According to LAK, interstitial oxygen in an m-HfO₂(001) stack contacted on both sides by TiN(111) electrodes (at interface 1, 0.9 Å away from the last atomic plane of the electrode, 6.3×10¹³ cm⁻²) (remark: one site in one model; not checked against measurements) has a formation energy at the electrode's Fermi level (against O2 molecules) of -5.16 eV.
At the r2SCAN level, La replacing Zr in the TiN(001)/m-ZrO₂(010)/TiN(001) stack with 5.5 additional O per square nanometre (interface #1, 10.8 Å from the electrode's outermost atomic layer, in the monoclinic phase of ZrO₂, CN = 7 (O), 9.2×10¹³/cm²) (remark: one site in one model; not checked against measurements) shows a formation energy at the electrode's Fermi level (against double hcp La and hcp Zr) of 1.58 eV.